First-principles data

Crystal & Symmetry & Case & Theory & Remark & Result \\
\hline
IrSi & Pnma & Si on Ir's site paired with one Ir vacancy & PBEsol + transition-state theory with r2SCAN vibrations & the same calculation in r2SCAN missed its lab check on diffusion in compounds; the perfect crystal would probably distort at 0 K; a lower path may exist; the crystal distorts easily, so it may depend on the cell & log10 of the defect's own diffusion coefficient in cm²/s at 300 °C (along a) -29.5 \\
Σ67(337)[11̄0] symmetric tilt boundary in an fcc Ag bicrystal & - & - & DFT-r2SCAN & not checked against measurements & work of cleaving the perfect crystal on the boundary's planes 2.10 J/m² \\